Calculated properties

Sn4Ba8S15 [Pca21, no. 29] / r2SCANh / calculated VBM–CBM gap 2.99 eV; vs experiment: band gap 2.31 eV (orthorhombic)
Eu3S4 [I-43d, no. 220] / HSEsol / magnetic moment per atom 2.71 μ_B/atom